First-principles data

cubic PbTi2ZrO6 in Fm-3m, #225 (at p = 8 GPa) was studied in optB86b-vdW, where its spin polarisation near the Fermi level equals 42.62 %. Within DFT-PBEsol, cubic FeNi2Ga in Fm-3m, #225 (up-up-down-down spin configuration) (remark: doubtful: the run may have ended in a false, metastable or unconverged electronic or spin state) is found to have a spin polarisation near the Fermi level of -10.41 %. Within DFT-PBEsol, Mg4Co in Ibam is found to have a spin polarisation near the Fermi level of -34.17 % and a maximum site-projected spin moment of 1.046 μ_B. trigonal MoSnS2Te2 in P-3m1, #164 (in the unit cell of ZrSnS2Te2) was studied in rev-vdW-DF2, where its spin polarisation near the Fermi level equals 36.28 % and its maximum site-projected spin moment equals 1.896 μ_B. Within vdW-DF-cx, trigonal HfZrMoS6 in P-31c, #163 is found to have a spin polarisation near the Fermi level of 43.44 % and a maximum site-projected spin moment of 1.365 μ_B. hexagonal NdAuAl in P-62m, #189 was studied in v2-sregTM, where its spin polarisation near the Fermi level equals 60.91 % and its maximum site-projected spin moment equals 2.962 μ_B. Within DFT-PBEsol, hexagonal PrNi5 in P6/mmm, #191 ((0001) biaxial strain, ε = +0.8%) (remark: doubtful) is found to have a spin polarisation near the Fermi level of 78.84 %, a maximum site-projected spin moment of 1.711 μ_B and a ΔE vs. the undeformed cell of -43.93 meV/atom. Within SOGGA11, tetragonal WCoPt2 in I4/mmm, #139 (ferromagnetically ordered) is found to have a spin polarisation near the Fermi level of -21.26 % and a maximum site-projected spin moment of 0.465 μ_B. Within DFT-r2SCAN, TiNbV2Pd12 in I4/mmm (remark: doubtful: the average over energy may be far from the value at the Fermi level itself, and can even change the other way) is found to have a spin polarisation near the Fermi level of 64.17 %. cubic SrNiO3 was studied in DFT-r2SCAN, where its spin polarisation near the Fermi level equals -75.30 %. Within DFT-PBEsol, trigonal CuGeF6 in P-3, #147 (remark: doubtful) is found to have a spin polarisation near the Fermi level of -37.88 %, a maximum site-projected spin moment of 0.650 μ_B and a relative energy vs. R-3 ordering of 157.2 meV/atom. ErPt3 in Pm-3m was studied in DFT-HSE06, where its spin polarisation near the Fermi level equals -6.56 % and its maximum site-projected spin moment equals 2.962 μ_B. Within DFT-r2SCAN, cubic Y2V2O7 in Fd-3m, #227 (at p = 3 GPa) is found to have a spin polarisation near the Fermi level of 99.96 % and a maximum site-projected spin moment of 1.013 μ_B. UNiSb in P63/mmc was studied in DFT-r2SCAN, where its spin polarisation near the Fermi level equals 35.53 % and its maximum site-projected spin moment equals 2.390 μ_B. Sr2HfMoO6 in Fm-3m (on the lattice of Ba2HfMoO6) was studied in DFT-r2SCAN, where its spin polarisation near the Fermi level equals 100 % and its maximum site-projected spin moment equals 1.638 μ_B. Within DFT-PBEsol, tetragonal Rb2IrCl2Br4 in I4/mmm, #139 (in the unit cell of Cs2IrCl2Br4) (remark: doubtful: the smearing may have much effect on the result) is found to have a spin polarisation near the Fermi level of -58.31 % and a maximum site-projected spin moment of 0.548 μ_B. trigonal Gd2Pd6In in P-3m1, #164 (+1.5% strain along the [0001] axis, no transverse cell relaxation) was studied in DFT-HSE06, where its spin polarisation near the Fermi level equals 2.21 %, its maximum site-projected spin moment equals 7.098 μ_B, its ΔE vs. the undeformed cell equals 1.709 meV/atom and its uniaxial tensile stress (negative in compression) equals 1.807 GPa. Within DFT (LDA), cubic NaMoF6 in Fm-3m, #225 is found to have a spin polarisation near the Fermi level of 99.81 % and a maximum site-projected spin moment of 0.781 μ_B. rhombohedral Mn2Ni3 in R-3m, #166 (-3.6% biaxial (10-10) strain at constant perpendicular cell length) was studied in SOGGA11, where its spin polarisation near the Fermi level equals -18.10 %. trigonal MnAs2Se2 in P-3m1, #164 was studied in vdW-DF-cx (remark: doubtful), where its spin polarisation near the Fermi level equals -22.29 %. orthorhombic Ru3CoAgAl4 in Fmm2, #42 ((001) biaxial strain, ε = +3.6%) was studied in DFT-HSE06, where its spin polarisation near the Fermi level equals -18.95 % and its maximum site-projected spin moment equals 2.372 μ_B. rhombohedral CsTiS2 in R3m, #160 was studied in rVV10, where its spin polarisation near the Fermi level equals 66.63 % and its maximum site-projected spin moment equals 0.768 μ_B. perovskite SrVO3 (under +2.25% shear between [110] and [001]) was studied in DFT (LDA) (remark: doubtful: the k-mesh, or the interpolation on it, may be too coarse), where its spin polarisation near the Fermi level equals 10.32 % and its maximum site-projected spin moment equals 0.279 μ_B. Within DFT-r2SCAN, V5Ru4Co in P4/mmm is found to have a spin polarisation near the Fermi level of 69.69 % and a maximum site-projected spin moment of 1.506 μ_B.